Formula; Space group; System; Theory; Result
B2Ba2CaPt7; C2/m; neutral boron vacancy, 36-atom cell, from the pure elements; DFT (PBEsol); defect formation enthalpy ΔH_f 1.37 eV
ordered GaP0.5Sb0.5; C2/m; (010) slab, 7.3 Å film; DFT (r2SCAN); surface energy per unit area 0.52 J/m2